DFT results

Crystal; Symmetry; Theory; Remark; Result
Sr3FeVReO9; P3m1; r2SCAN; the magnetic order is undecided; "largest atomic moment 3.73 μB; magnetisation 0.00 T; size of the spin polarisation at Fermi level 0.00 %"
tetragonal iron thiosilicate; P-42m; r2SCAN; -; "largest atomic moment 3.15 μB; magnetisation 0.00 T; lead of parallel spins over the best other order -168 meV per magnetic atom"
Nb6V3O11; R-3m; r2SCAN+U; -; "largest atomic moment 2.11 μB; magnetisation 0.00 T; lead of parallel spins over the best other order -197 meV per magnetic atom"
SrLaTiMoO6; Pc; r2SCAN+U; -; "largest atomic moment 1.64 μB; magnetisation 0.00 T; lead of parallel spins over the best other order -26 meV per magnetic atom"
MnPdPt2O6; P2/m; r2SCAN+U; -; "largest atomic moment 4.25 μB; magnetisation 0.00 T; lead of parallel spins over the best other order -19 meV per magnetic atom"
CoOCl; Pmmn; r2SCAN+U+rVV10; -; "largest atomic moment 2.82 μB; magnetisation 0.00 T; lead of parallel spins over the best other order -216 meV per magnetic atom"
rhombohedral Nb2Si2P5; R3m; r2SCAN+D4; the magnetic order is undecided; "largest atomic moment 0.10 μB; magnetisation 0.03 T; size of the spin polarisation at Fermi level 62 %"
orthorhombic Hg3TaW2S6; Amm2; r2SCAN+rVV10; the magnetic order is undecided; "largest atomic moment 0.18 μB; magnetisation 0.02 T; size of the spin polarisation at Fermi level 34 %"
LiCu2Mn6Te9; Imm2; r2SCAN; -; "largest atomic moment 4.31 μB; magnetisation 0.59 T; size of the spin polarisation at Fermi level 100 %; lead of parallel spins over the best other order 52 meV per magnetic atom"
monoclinic Mn5TiO12; C2/m; HSE06; -; "largest atomic moment 2.54 μB; magnetisation 0.00 T; lead of parallel spins over the best other order -21 meV per magnetic atom"
rhombohedral vanadium(II) oxide; R-3; r2SCAN; -; "largest atomic moment 1.57 μB; magnetisation 0.00 T; lead of parallel spins over the best other order -159 meV per magnetic atom"
tetragonal Mn4Ni2Al3; I4/mmm; r2SCAN; -; "largest atomic moment 3.75 μB; magnetisation 0.00 T; size of the spin polarisation at Fermi level 0.00 %"
Sc3MgRu4; Im-3m; r2SCAN; the magnetic order is undecided; "largest atomic moment 0.25 μB; magnetisation 0.08 T; size of the spin polarisation at Fermi level 27 %; lead of parallel spins over the best other order 4 meV per magnetic atom"
trigonal CrNbVO6; P312; r2SCANh; -; "largest atomic moment 2.35 μB; magnetisation 0.00 T; lead of parallel spins over the best other order -5 meV per magnetic atom"
orthorhombic Cs2VSe3; Cmcm; r2SCAN; the magnetic order is undecided; "largest atomic moment 1.13 μB; magnetisation 0.06 T; lead of parallel spins over the best other order 0.0 meV per magnetic atom"
KNaNi2O4; C2/m; HSE06; the magnetic order is undecided; "largest atomic moment 0.89 μB; magnetisation 0.00 T; lead of parallel spins over the best other order 0.0 meV per magnetic atom"